Computed values

crystal, symmetry, system, theory, remark, result
ScAlGe, Cmcm, r2SCAN-optimized geometry with lattice parameters a < c < b, r2SCAN+SOC, -, ballistic conductance per unit area across the (111) plane 0.421 ×10¹⁵ S/m²
wurtzite Ga0.75Sc0.25N with Al on 25% of the cation sites, -, "stress-free, one quasi-random Ga24Sc12Al12N48 cell, single domain", r2SCAN+rVV10, this method missed its lab check, "piezoelectric strain constant d33 10.5 pm/V; piezoelectric strain constant d31 -4.1 pm/V; piezoelectric strain constant d15 -3.1 pm/V; film piezoelectric modulus d33,f under substrate clamping, along c 6.66 pm/V"
amorphous InGaZnO4 quenched at 270 K/ps, -, "O atom (neighbours Zn at 1.92 Å (which has 4 O), Zn at 2.08 Å (4 O), In at 2.16 Å (5 O), In at 2.28 Å (5 O); 3.24 Å from the defect) at an O vacancy (charge +2; the missing O was bonded to 1 In, 1 Ga and 1 Zn; nearest metals In at 2.6 Å, Zn at 2.7 Å, Zn at 2.8 Å, Ga at 2.9 Å and In at 3.1 Å)", r2SCAN ΔSCF, "not checked against measurements; a learned potential made the glass; includes a lasting rearrangement of the glass; without the cell's charged background, about 0.2 eV higher per unit of positive charge", O 1s XPS binding energy shift vs. the mean over O atoms in the defect-free film 0.19 eV
H-covered Si(001)-2×1, -, "reaction H* + H* → H2(g) (recombinative desorption) at facing atoms of two dimer rows (Ge-H and Ge-H), 2.36 nm² cell", r2SCAN+rVV10, not checked against measurements; the path was followed in a higher electronic state, "ΔE_rxn (adsorbed products, before desorption) 1.73 eV; desorption energy E_des (gaseous product) 0.04 eV"
bare RuAl(110), -, "N atom (in H4NSi3; bonded to 3 Si) of reacted trisilylamine (split into H4NSi3 (on Al and Ru) and 5 × H (on Ru)), coverage 1.00 per nm²", RPBE ΔSCF on r2SCAN+rVV10 geometries, not checked against measurements; other products may be lower, shift in N 1s core ionisation energy (binding energy plus adsorbate-free surface work function) relative to nitrogen attached to 3 Si in SiH3(NSi2H6) gas -2.89 eV
N(CH3)3 adsorbed on Cu(111), -, -, rev-vdW-DF2, this method missed its lab check on binding energies, "G_ads (harmonic), 10 Pa, 200 °C 0.43 eV; G_ads (harmonic), 10 Pa, 300 °C 0.68 eV; G_ads (harmonic), 10 Pa, 400 °C 0.92 eV"
clean Mo(110) surface, -, "reaction MoO2Cl2 → MoO2Cl* + Cl* at a full inhibitor layer of butyl(dimethylamino)dimethylsilane (bound by SiMe2(nBu)(NMe2) → SiC8H20N* + ½ H2; 2.0 per nm²), 1.54 nm² supercell", r2SCAN+rVV10, "not checked against measurements; the inhibitors move aside, over an unknown barrier", energy of the adsorbed products relative to the separated reactants -4.34 eV
"bare (010) surface of NiSi (space group Pnma, b < a and b < c)", -, "surface Ni atom (bonded to 4 Si, and to Cl and W of the adsorbate; 0.3 Å above the adsorbate-free surface's top heavy atom) beside intact adsorbed WOCl4, adsorbed at an areal density of 0.89/nm²", PBEsol ΔSCF on r2SCAN+rVV10 geometries, "its lab check passed, but had no case like this; the thin slab distorts; the surface is metastable, as it has a lower form; at best metastable, as a reacted form is lower", Ni 2p3/2 relative binding energy (substrate line set to zero) -0.69 eV
Hf, P63/mmc, W_Hf, r²SCAN, not checked against measurements, impurity formation energy of W with μ_W = E_bulk(W) 1.43 eV
amorphous ternary oxide containing gallium and zinc in a mole ratio of 1 to 2, -, "O atom (bonded to 1 Ga and 3 Zn; 3.39 Å from the defect) at an O vacancy (charge +2; the missing O was bonded to 4 Zn; nearest metals Zn at 2.2 Å, Zn at 2.6 Å, Zn at 3.0 Å, Ga at 3.1 Å and Zn at 3.2 Å)", LAK on r2SCAN geometries, such values missed their lab check; a learned potential made the glass, ¹⁷O C_Q -1.63 MHz
"mono-H-terminated Si(111), one H per top-layer Si", -, "etch step H2O2(g) → H2O (near the surface, with no covalent bond to it) + O (on its neighbour Si and the site's own Si), with the surface's Si-Si (the named bond) parted (the first reaction of H2O2 near the Si-Si back bond of (*Si)2SiF2; once the site has reacted with 1 HF), 1.15 nm² surface cell", HSE06-D3(BJ)//r2SCAN+rVV10, not checked against measurements, "adsorption energy E_ads prior to reaction, with negative values for exothermic adsorption -0.27 eV; reaction energy with the separated reactants as the zero of energy -5.15 eV"
HBr* → Br* + H* on Si-terminated Mo3Si(110), -, -, harmonic transition-state theory on optB88-vdW//rev-vdW-DF2, the same calculation in rev-vdW-DF2 missed its lab check on barriers, log10(kf/s⁻¹) at 200 °C 12.5; log10(kf/s⁻¹) at 300 °C 12.4; log10(kf/s⁻¹) at 400 °C 12.4; log10 of the reverse reaction rate per site in s⁻¹ at unit coverages and 300 °C 5.0; log10 of the reactive uptake coefficient per gas-surface collision at T = 300 °C -0.1
AlAs, F-43m, "CTB on (111), rotational twin, free-hole concentration 2×10²⁰ cm⁻³", r²SCAN, -, expansion normal to the fault plane 0.016 Å
gas-phase dissociative ionization e⁻ + LaCl3(SMe2) → LaCl3⁺ + Me2S + 2 e⁻, -, -, B2GP-PLYP-D3(BJ)//ωB97X-D3(BJ), not checked against measurements, 0 K thermochemical threshold energy 11.35 eV
gaseous GeMe(SiH3)⁻, -, "doublet, anion of: methyl(silyl)germanium", ωB97X-D3(BJ), -, distance between Ge and C 2.055 Å; distance between Ge and Si 2.408 Å; ∠C–Ge–Si 92 deg
CoCp(CO)2 adsorbed on amorphous SiO2 with 4.1 Si-CH3 per nm², -, "coverage 0.69 per nm², intact", r2SCAN+rVV10, "not checked against measurements; one small patch, and a learned potential made the glass", ΔE_ads (negative means binding) -0.66 eV